Calculated properties

Within r2SCAN meta-GGA, hafnium at the titanium position in tetragonal TiMo₂ (I4/mmm) (1 of 9 replaced) is found to have a lattice parameter a of 3.145 Å, a c of 9.625 Å, a ⟨d⟩ from the doped site to its 8 NNs of 2.813 Å and a relative variation of the volume per atom of 1.163 %.
rhombohedral NaLuO₂ (R3̄m) was studied in r2SCAN meta-GGA, where its E_form equals -3.07 eV atom⁻¹.
Chlorine at the fluorine position (site 3 of 3) in monoclinic CaVF₅ (C2/c) (1 of 20 replaced) was studied in DFT (PBEsol), where its net spin magnetic moment per cell equals 8 μ_B and its largest single-site spin moment (m_max) equals 1.620 μ_B.
Within CHGNet 0.3.0 (machine-learned potential), orthorhombic barium vanadium trisulfide(010) surface (film thickness 22.8 Å) is found to have a specific surface energy of 0.09 J/m^2.
Within HSE06 hybrid DFT, cubic Ba₃ScO (Pm3̄m) is found to have a calculated E_gap of 0.00 eV.
Within HSE06 hybrid DFT, tetragonal Cs₂AgF₅ (P4/mmm) is found to have an E_form of -1.99 eV atom⁻¹.
Within r2SCAN meta-GGA, the neutral indium vacancy in tetragonal ordered InAs₀.₂₅Sb₀.₇₅ (I4̄2m) (32-site supercell) is found to have an avg. 1NN radial relaxation around the defect (+ outward, − inward) of -0.294 Å and a maximum atomic displacement in the host lattice of 0.345 Å.
rhombohedral Pb₇S₅Se₂ (R3̄m) was studied in DFT-LDA, where its calculated width of the largest electronic gap close to EF equals 0.244 eV and its calculated E_gap (HOMO-LUMO) equals 0.244 eV.
Within revPBE0, triclinic MgBeGe₂P₃Sb (P1) (remark: doubtful: it includes the strain energy of another functional's geometry) is found to have a mixing enthalpy with respect to C2 Be₂Ge₂P₃Sb and C2 Mg₂Ge₂P₃Sb of 42.04 meV/atom.
Ag substituting for Si (site 2 of 2) in SiO2 (Cc) (1 in 12) was studied in N12, where its net spin magnetic moment per cell equals 3 μ_B and its largest single-site spin moment (m_max) equals 0.734 μ_B.
D022 VAl3 (I4/mmm) was studied in DFT-LDA, where its near-Fermi-level density of states (DOS, window half-width ≈ 0.4 eV) equals 0.307 states/eV per atom.
Within r²SCAN+SOC, tetragonal Sc₂Pd₂Sn(100) surface (P4/mbm) (film thickness 3.7 Å) is found to have a near-Fermi-level density of states (DOS, window half-width ≈ 0.2 eV) of 0.436 states/eV per atom.